Simulation summary

Compound, Space group, Case, Theory, Remark, Result
tetragonal Zn3Sn2CuO6, "P4mm, No. 99", -, r2SCAN, "doubtful: a missing or small moment may come from starting with too little spin, or none", D(E) averaged from about 0.4 eV below to about 0.4 eV above E_F 0.266 states/eV per atom
cubic PtF2 (platinum difluoride), "Pa-3, No. 205", -, BEEF-vdW, -, D(E) averaged from about 0.4 eV below to about 0.4 eV above E_F 0.744 states/eV per atom
Sc5Sb3S, P63/mcm, -, SCAN+rVV10, -, D(E) averaged from about 0.4 eV below to about 0.4 eV above E_F 0.672 states/eV per atom
monoclinic GaAl5PN2Sb3, "Cm, No. 8", -, SG4, -, D(E) averaged from about 0.4 eV below to about 0.4 eV above E_F 0.155 states/eV per atom
orthorhombic RuIr3O8, "Immm, No. 71", -, LDA, -, D(E) averaged from about 0.4 eV below to about 0.4 eV above E_F 0.468 states/eV per atom
trigonal Sn4S6SeTe, "P3m1, No. 156", at the lattice parameters of Zr4S6SeTe, r2SCAN+rVV10, -, D(E) averaged from about 0.4 eV below to about 0.4 eV above E_F 0.149 states/eV per atom
tetragonal Co2Ru10Mo3Ta, "I4/mmm, No. 139", -, N12, -, D(E) averaged from about 0.4 eV below to about 0.4 eV above E_F 1.023 states/eV per atom
tetragonal Ni6FeMn, "P4/mmm, No. 123", -, PBEsol, -, D(E) averaged from about 0.4 eV below to about 0.4 eV above E_F 0.926 states/eV per atom; spin polarisation of the electronic states near the Fermi level -16.18 %; max. atomic spin moment m_s 3.182 Bohr magnetons
triclinic C6H14AgN4O12, "P-1, No. 2", -, vdW-DF-C09, -, D(E) averaged from about 0.4 eV below to about 0.4 eV above E_F 0.104 states/eV per atom
orthorhombic MnNb15, "Cmmm, No. 65", -, PBEsol, -, D(E) averaged from about 0.4 eV below to about 0.4 eV above E_F 1.250 states/eV per atom
tetragonal NiK3O2, "P42/mnm, No. 136", -3% (110) biaxial strain, PBEsol, "doubtful: the average over energy may be far from the value at the Fermi level itself, and can even change the other way", D(E) averaged from about 0.4 eV below to about 0.4 eV above E_F 0.470 states/eV per atom
pyrochlore V2Y2O7, -, at 3 gigapascals, r2SCAN, doubtful, D(E) averaged from about 0.4 eV below to about 0.4 eV above E_F 0.235 states/eV per atom